Computed values

Within r2SCAN, YZn5 (P6/mmm) is found to have a mean Bader basin volume (Y) of 16.6 Å³ and a mean Bader basin volume (Zn) of 17.2 Å³.

Within r2SCAN, SrSnN (P4/nmm) is found to have a mean Bader basin volume (Sr) of 18.4 Å³, a mean Bader basin volume (Sn) of 25.1 Å³ and a mean Bader basin volume (N) of 20.1 Å³.

C$_{15}$H$_{20}$O$_3$ (P$\bar{1}$, triclinic) was studied in r2SCAN+rVV10, where its mean Bader basin volume (C) equals 8.9 Å³, its mean Bader basin volume (H) equals 6.1 Å³ and its mean Bader basin volume (O) equals 15.3 Å³.

Y$_5$Bi$_3$S (P6$_3$/mcm, hexagonal) was studied in r2SCAN+rVV10, where its mean Bader basin volume (Y) equals 17.9 Å³, its mean Bader basin volume (Bi) equals 40.7 Å³ and its mean Bader basin volume (S) equals 24.5 Å³.

MnSc$_2$VO$_6$ (P1, triclinic) was studied in r2SCAN+U, where its mean Bader basin volume (Mn) equals 9.9 Å³, its mean Bader basin volume (Sc) equals 8.5 Å³, its mean Bader basin volume (V) equals 7.1 Å³ and its mean Bader basin volume (O) equals 12.9 Å³.

Tl$_4$PbI$_6$ (Pbam, orthorhombic) was studied in r2SCAN+rVV10, where its mean Bader basin volume (Tl) equals 31.1 Å³, its mean Bader basin volume (Pb) equals 26.6 Å³ and its mean Bader basin volume (I) equals 46.1 Å³.

GeTeSe (P1, triclinic) was studied in r2SCAN+rVV10, where its mean Bader basin volume (Ge) equals 18.1 Å³, its mean Bader basin volume (Te) equals 38.5 Å³ and its mean Bader basin volume (Se) equals 33.4 Å³.

Hf$_2$ZrNb (P4/mmm, tetragonal) was studied in r2SCAN, where its mean Bader basin volume (Hf) equals 20.8 Å³, its mean Bader basin volume (Zr) equals 21.5 Å³ and its mean Bader basin volume (Nb) equals 22.7 Å³.

Within r2SCAN+rVV10, La$_3$SnTe$_2$ (C2/c, monoclinic) is found to have a mean Bader basin volume (La) of 25.0 Å³, a mean Bader basin volume (Sn) of 45.1 Å³ and a mean Bader basin volume (Te) of 43.4 Å³.

Within r2SCAN+rVV10, NaAgSn$_2$Cl$_6$ (R3, rhombohedral) is found to have a mean Bader basin volume (Na) of 9.1 Å³, a mean Bader basin volume (Ag) of 20.9 Å³, a mean Bader basin volume (Sn) of 25.7 Å³ and a mean Bader basin volume (Cl) of 31.9 Å³.

CaNiAl3 (I4mm) was studied in r2SCAN, where its mean Bader basin volume (Ca) equals 13.9 Å³, its mean Bader basin volume (Ni) equals 28.7 Å³ and its mean Bader basin volume (Al) equals 16.5 Å³.

Within r2SCAN+rVV10, TaMoSe$_4$ (P$\bar{6}$m2, hexagonal) is found to have a mean Bader basin volume (Ta) of 13.6 Å³, a mean Bader basin volume (Mo) of 14.2 Å³ and a mean Bader basin volume (Se) of 25.3 Å³.

Within r2SCAN, KLi3SiS4 (P-1) is found to have a mean Bader basin volume (K) of 21.6 Å³, a mean Bader basin volume (Li) of 3.7 Å³, a mean Bader basin volume (Si) of 5.7 Å³ and a mean Bader basin volume (S) of 37.0 Å³.

GaPoBr (Pnnm) was studied in r2SCAN+rVV10, where its mean Bader basin volume (Ga) equals 18.5 Å³, its mean Bader basin volume (Po) equals 40.1 Å³ and its mean Bader basin volume (Br) equals 37.3 Å³.

Cs3NaU2S6 (C2/m) was studied in r2SCAN+rVV10, where its mean Bader basin volume (Cs) equals 35.8 Å³, its mean Bader basin volume (Na) equals 9.8 Å³, its mean Bader basin volume (U) equals 20.0 Å³ and its mean Bader basin volume (S) equals 32.8 Å³.

AgBiCoF$_6$ (P$\bar{3}$1c, trigonal) was studied in r2SCAN+U, where its mean Bader basin volume (Ag) equals 20.7 Å³, its mean Bader basin volume (Bi) equals 18.4 Å³, its mean Bader basin volume (Co) equals 9.3 Å³ and its mean Bader basin volume (F) equals 14.9 Å³.

PdF$_3$ (R$\bar{3}$c, rhombohedral) was studied in r2SCAN, where its mean Bader basin volume (Pd) equals 12.0 Å³ and its mean Bader basin volume (F) equals 13.2 Å³.

Within r2SCAN, CaPt3Si (I4mm) is found to have a mean Bader basin volume (Ca) of 12.5 Å³, a mean Bader basin volume (Pt) of 22.6 Å³ and a mean Bader basin volume (Si) of 8.5 Å³.

SrCaPdGa (Amm2) was studied in r2SCAN, where its mean Bader basin volume (Sr) equals 22.2 Å³, its mean Bader basin volume (Ca) equals 17.1 Å³, its mean Bader basin volume (Pd) equals 37.1 Å³ and its mean Bader basin volume (Ga) equals 34.3 Å³.

Y$_6$MgS$_8$ (Fm$\bar{3}$m, cubic) was studied in r2SCAN, where its mean Bader basin volume (Y) equals 15.0 Å³, its mean Bader basin volume (Mg) equals 5.7 Å³ and its mean Bader basin volume (S) equals 29.4 Å³.

Within r2SCAN, UTeO$_6$ (P2$_1$/c, monoclinic) is found to have a mean Bader basin volume (U) of 14.3 Å³, a mean Bader basin volume (Te) of 8.4 Å³ and a mean Bader basin volume (O) of 15.5 Å³.

Within r2SCAN, ordered Mg$_{0.25}$Zn$_{0.75}$O (Cm, monoclinic) is found to have a mean Bader basin volume (Mg) of 5.0 Å³, a mean Bader basin volume (Zn) of 10.6 Å³ and a mean Bader basin volume (O) of 14.4 Å³.

Within r2SCAN+rVV10, RbTl$_2$In$_3$Cl$_6$ (C2/m, monoclinic) is found to have a mean Bader basin volume (Rb) of 27.9 Å³, a mean Bader basin volume (Tl) of 32.4 Å³, a mean Bader basin volume (In) of 31.2 Å³ and a mean Bader basin volume (Cl) of 33.7 Å³.

Nb14ZnSn (P4/mmm) was studied in r2SCAN, where its mean Bader basin volume (Nb) equals 17.8 Å³, its mean Bader basin volume (Zn) equals 16.8 Å³ and its mean Bader basin volume (Sn) equals 22.8 Å³.